Relaxed structures from a DFT study of Ge on Al's site next to Si on Al's site in Al2O3 (R-3c)

They can include metastable forms, forms that only their symmetry keeps from distorting, and reference structures, such as a clean host or a free molecule. Many lattices were held, and may come from another functional. Learned potentials proposed many of the starting structures, and made any amorphous part.

A supercell with the defect (74 Al, 1 Ge, 114 O and 1 Si atoms, charge +1, net moment 1 μB), relaxed in HSE06:
190
Lattice="4.7596 10.9917 -4.3321 7.1393 -9.6178 -4.3321 -11.8989 -1.374 -4.3321" pbc="T T T"
Al -0.005 0.001 -11.077
Al -0.003 -2.746 -10.589
Al -2.38 1.386 -10.593
Al 2.378 1.37 -10.593
O -0.922 -4.132 -9.762
O -3.107 -2.854 -9.754
O -0.736 -1.255 -9.757
O -0.729 1.27 -9.763
O -3.112 -5.383 -9.748
O 1.648 -2.859 -9.747
O 4.032 -1.262 -9.746
O -3.36 0.007 -9.723
O 1.458 -0.002 -9.75
O 6.219 0.001 -9.747
O 4.03 1.26 -9.749
O -3.116 2.853 -9.746
O 1.651 2.852 -9.749
O -0.928 4.121 -9.75
O -3.117 5.374 -9.742
Al -4.764 -5.495 -8.905
Al -0.003 -5.494 -8.904
Al -2.374 -1.379 -8.883
Al 2.38 -1.377 -8.907
Al 7.138 -1.378 -8.91
Al -0.002 2.748 -8.911
Al 4.756 2.746 -8.909
Al -4.759 2.767 -8.901
Al -2.392 6.859 -8.902
Si -4.78 0.005 -8.503
Al -4.758 -8.242 -8.42
Al -2.382 -4.139 -8.439
Al 2.386 -4.122 -8.426
Al 0.013 0.005 -8.44
Al 4.753 -0.004 -8.427
Al 9.524 -0.003 -8.426
Al -2.376 4.124 -8.427
Al 2.374 4.104 -8.423
Al -4.764 8.243 -8.418
O -3.989 -1.323 -7.731
O -3.838 -9.62 -7.585
O -6.415 -8.354 -7.584
O -1.652 -8.359 -7.587
O -4.033 -6.753 -7.581
O 0.727 -6.759 -7.579
O -6.218 -5.492 -7.584
O -1.459 -5.501 -7.581
O 3.304 -5.496 -7.584
O -4.033 -4.22 -7.585
O 0.738 -4.247 -7.585
O 5.49 -4.231 -7.582
O -1.611 -2.665 -7.641
O -6.429 -2.626 -7.586
O 3.112 -2.635 -7.584
O 7.869 -2.634 -7.582
O 0.923 -1.374 -7.581
O 5.687 -1.362 -7.57
O 10.443 -1.376 -7.587
O -6.323 -0.077 -7.646
O -1.65 -0.056 -7.642
O 3.108 -0.112 -7.58
O 7.871 -0.112 -7.583
O -4.065 1.385 -7.642
O 0.729 1.485 -7.582
O 5.485 1.486 -7.582
O 10.231 1.486 -7.57
O -6.207 2.75 -7.579
O 3.303 2.742 -7.579
O -1.464 2.75 -7.587
O 8.057 2.752 -7.579
O -4.031 3.979 -7.578
O 0.725 4.002 -7.58
O 5.496 3.998 -7.56
O -6.407 5.606 -7.585
O -1.656 5.604 -7.578
O 3.11 5.595 -7.578
O -3.84 6.865 -7.582
O 0.92 6.854 -7.559
O -6.414 8.133 -7.583
O -1.657 8.132 -7.578
O -4.028 9.73 -7.585
Al 0.032 -2.773 -6.759
Al -4.787 -2.744 -6.757
Al -2.381 1.39 -6.753
Al 7.138 1.371 -6.802
Al -7.139 -6.866 -6.743
Al -2.385 -6.874 -6.739
Al 2.376 -6.862 -6.733
Al 4.762 -2.747 -6.742
Al 9.524 -2.748 -6.745
Al -7.13 1.384 -6.737
Al 2.376 1.37 -6.74
Al -4.762 5.496 -6.739
Al -0.005 5.485 -6.731
Al 4.759 5.49 -6.732
Al -2.383 9.618 -6.736
Al -4.763 -5.492 -6.254
Al -0.005 -5.502 -6.257
Al 4.761 -5.494 -6.259
Al 2.381 -1.375 -6.259
Al 7.15 -1.379 -6.262
Al -9.518 2.75 -6.256
Al 0.003 2.745 -6.259
Al 4.745 2.743 -6.263
Al -2.381 6.869 -6.256
Al 7.138 6.87 -6.258
Al 2.381 -9.612 -6.248
Al -7.141 -1.396 -6.24
Al -4.781 2.766 -6.235
Al 2.373 6.866 -6.246
Ge -2.341 -1.371 -6.101
O 4.032 -9.729 -5.414
O 1.648 -8.132 -5.406
O 6.411 -8.134 -5.416
O -0.923 -6.872 -5.411
O 3.836 -6.866 -5.413
O -3.112 -5.626 -5.41
O 1.647 -5.61 -5.41
O 6.412 -5.608 -5.416
O -5.519 -4.016 -5.42
O -0.731 -4.002 -5.42
O 4.037 -4.009 -5.416
O -3.368 -2.861 -5.381
O -8.065 -2.752 -5.411
O 1.474 -2.763 -5.418
O 6.218 -2.736 -5.412
O -10.24 -1.484 -5.414
O -5.479 -1.48 -5.431
O -0.616 -1.478 -5.38
O 4.031 -1.485 -5.418
O -7.849 0.109 -5.437
O 1.669 0.117 -5.406
O -3.16 0.227 -5.374
O 6.406 0.16 -5.414
O -10.437 1.374 -5.415
O -5.687 1.382 -5.417
O -0.925 1.369 -5.417
O 3.845 1.375 -5.413
O -7.867 2.636 -5.415
O 1.655 2.635 -5.413
O 6.425 2.6 -5.376
O -3.116 2.656 -5.442
O -5.493 4.24 -5.414
O -0.727 4.23 -5.415
O 4.037 4.227 -5.41
O -3.306 5.497 -5.419
O 1.458 5.491 -5.408
O 6.216 5.49 -5.415
O -0.733 6.756 -5.41
O 4.03 6.755 -5.417
O 1.651 8.358 -5.416
O 6.411 8.354 -5.413
O 3.837 9.618 -5.414
Al 4.761 -8.239 -4.577
Al 2.39 -4.129 -4.575
Al -9.515 0.001 -4.577
Al 4.74 -0.01 -4.579
Al -2.379 4.131 -4.579
Al 2.381 4.123 -4.571
Al 4.762 8.241 -4.572
Al -2.37 -4.171 -4.547
Al -4.796 0.011 -4.546
Al 0.038 0.039 -4.539
Al 2.377 -6.865 -4.093
Al -4.775 -2.774 -4.074
Al 0.027 -2.758 -4.071
Al 4.755 -2.752 -4.094
Al -7.147 1.385 -4.088
Al -2.385 1.396 -4.071
Al 2.393 1.388 -4.091
Al 0.003 5.494 -4.087
Al 4.757 5.498 -4.088
O -1.649 -2.859 -3.26
O -4.03 -1.264 -3.262
O -6.223 0.003 -3.252
O -1.456 0 -3.256
O -1.649 2.865 -3.25
O 3.11 5.381 -3.251
O 3.109 -5.384 -3.25
O 0.926 -4.131 -3.244
O 3.109 -2.858 -3.247
O 0.744 -1.257 -3.233
O 3.33 0.021 -3.242
O -4.04 1.272 -3.229
O 0.739 1.269 -3.244
O 3.124 2.86 -3.25
O 0.928 4.119 -3.246
Al -2.38 -1.375 -2.404
Al 2.388 -1.372 -2.399
Al 0.003 2.753 -2.4
Al 0.005 -0.003 -1.911
